Simulation summary

ThSiC2 (space group P2_12_12_1, No. 19)
functional: HSE
calculated band gap Eg: 1.24 eV